Pd8Se2S (C2/m) was studied in r2SCAN, where its mean Bader basin volume (Pd) equals 15.9 Å³, its mean Bader basin volume (Se) equals 16.1 Å³ and its mean Bader basin volume (S) equals 14.2 Å³.
LaNiSi₂ (Cmmm) was studied in r2SCAN, where its mean Bader basin volume (La) equals 20.7 Å³, its mean Bader basin volume (Ni) equals 13.9 Å³ and its mean Bader basin volume (Si) equals 18.9 Å³.